First-principles data

Compound  Space group  Theory  Remark  Magnetic moment per atom [Bohr magnetons per atom]
H6 Ir1 La1  Pa-3, cubic  r²SCAN  -  0.00
Co2 F7 Fr1  P4/mmm, tetragonal  r2SCAN+U  -  0.00
Mn1 Na1 Se2  C2/m, monoclinic  r²SCAN  -  0.00
O12 Y4 Zr3  P-1, triclinic  PBE  -  0.00
Co3 Re2 Si1  P63/mmc, hexagonal  r²SCAN  -  0.00
CaPtO3  Cmcm  r²SCAN  -  0.00
shandite-type Ni3In2Se2  -  PBE  -  0.00
Ca1 Ge1 Sr1  Pnma, orthorhombic  PBE  -  0.00
Bi2 K1 Te3  P-3m1, trigonal  r²SCAN  -  0.00
Cl6 Cu1 Mn1 Rb2  C2/m, monoclinic  r2SCAN+U+rVV10  the magnetic order is undecided  0.40
Dy4 Nd2 O9  Cm, monoclinic  r²SCAN  4f moments left out  0.00
Ag3 F5 K1 Na1  R3m, rhombohedral  r2SCAN+U  -  0.00
KMnO4 (potassium permanganate)  P-4, tetragonal  PBE  -  0.00
Cd1 Mg1 S4 Si1  I-4, tetragonal  HSEsol  -  0.00
brezinaite (Cr3S4)  C2/m, monoclinic  PBE  -  0.00
Cu1 N3 Si2  Cmc21, orthorhombic  r2SCANh  -  0.00
Ag3 O3 Tl1  R-3c, rhombohedral  r²SCAN  -  0.00
Ag1 Br3 K1  Pnma, orthorhombic  r²SCAN  -  0.00
B2 Ni7 Ti3  R-3m, rhombohedral  r²SCAN  -  0.31
Na1 Sb1 Sr2  Fm-3m, cubic  r2SCAN+rVV10  -  0.00
As1 Cu1 Pd1 S2  Cmc21, orthorhombic  PBE  -  0.00
TiCoP  P-62m  r²SCAN  -  0.18
CeB2C2  P4/mbm  PBE  -  0.14
Ag1 O1 Rb1  I4/mmm, tetragonal  PBE  -  0.00
S2 Sc1 Tl1  P-3m1, trigonal  r²SCAN  -  0.00
Hg1 S2 Ta7  P4/mmm, tetragonal  r2SCAN+rVV10  -  0.00
RhIr3S6  Pc  r²SCAN  -  0.00
Ge1 K1 S4 Y1  P21, monoclinic  r²SCAN  -  0.00
Cl13 Mn4 Na2 Ni1  P-1, triclinic  r2SCAN+U  the magnetic order is undecided  0.60
Cs1 Fe1 S3 Sn1  Fmmm, orthorhombic  r2SCAN+rVV10  -  0.00
Pb1 Rb3 Sb3  Cm, monoclinic  r2SCAN+rVV10  -  0.00
Co2 F7  P1, triclinic  r2SCANh  -  0.00